Formula & System & Method & Mo-O bond length in the transition state (breaking bond) [Å] & Imaginary frequency of the transition state (magnitude, rigid slab) [cm-1] & Total net Bader charge of the adsorbed species in the TS geometry [e] & ZPE correction to E$_a$,fwd [eV] \\
\hline
the reaction MoO2Cl2* → MoOCl2* + O* on Mo(110) precovered with 5.3 H per nm² & 1.12 nm² cell & rev-vdW-DF2 & 3.15 & 24 & -2.29 & -0.01 \\